DFT results

r2SCAN+SOC run on AsSe2 [C2, monoclinic] finished: magnitude of the valence-band spin splitting = 4 meV, conduction-band spin splitting = 16 meV, CB spin-splitting coefficient α = 0.25 eV Å